Simulation summary

compound & system & theory & remark & result \\
\hline
O_i close to the Si(110)–SiO$_2$ boundary & 1.2 Å deep in the Si from interface 2, bonds to 2 Si at charge 0 vs. 2 Si at charge -2 & DFT-r2SCAN & one site in one model; one charge is only metastable; its rebonding leaves an atom further out short of a bond; the same calculation in HSE06 missed its lab check & E$_t$ − E$_v$ (0/-2), Si 2.10 eV \\
clean monoclinic ZrO$_2$(-111) slab & surface Zr atom (bonded to 5 O, and to C of the adsorbate; 1.0 Å below the adsorbate-free surface's top heavy atom) beside reacted CF2 (split into CF (on O and Zr) and F (on Zr)), coverage = 0.75/nm2 & HSE06 ΔSCF on r2SCAN+rVV10 geometries & its lab check passed, but had no case like this; its calibration, in a metal, may not carry over; other products may be lower; less sure for a transition metal in a compound & Zr 3d5/2 BE (vs. E$_{vac}$ of the adsorbate-free surface, one-point calibration to experiment) 186.73 eV \\